{"compound": "C49 HfSi₂", "space_group": "Cmcm", "method": "r2SCAN meta-GGA", "percent change of axes for 1 percent of volume (a)": 0.28, "percent change of axes for 1 percent of volume (b)": 0.49, "percent change of axes for 1 percent of volume (c)": 0.22}
{"compound": "Na2 O12 Sr1 V4", "space_group": "P4/nbm", "system": "T = 300 K", "method": "r2SCAN meta-GGA", "cubic forces at classical thermal displacements percent of harmonic": 15, "four phonon percent of heat carrying phonons scattering": 21, "tunnelling percent of conductivity": 27}
{"compound": "ordered Ba₀.₂₅Sr₀.₇₅O", "space_group": "Cmmm", "system": "T = 300 K", "method": "r2SCAN meta-GGA", "lattice thermal conductivity within one 100 nm grain (a) [W/(m K)]": 2.7, "lattice thermal conductivity within one 100 nm grain (b) [W/(m K)]": 2.5, "lattice thermal conductivity within one 100 nm grain (c) [W/(m K)]": 3.1}
{"compound": "SrMg2CrN4", "space_group": "Pmn21", "method": "r2SCAN + SOC", "undoped conductivity over relaxation time (900 K) [×10¹⁸ per Ω m s]": 0.00013}